Simulation summary

gold (Fm3̄m), freestanding 0.71-nm-thick (111)-oriented thin film, slab of 3 atomic layers, ordered O adlayer (6.8 atoms/nm²) on the top surface; r2SCAN (remark: not checked against measurements; partly reconstructed from the ideal cut; the adsorbed layer is unstable against desorbing as molecules); adsorption energy per O atom relative to ½ O₂ (negative = bound, no ZPE) 0.16 eV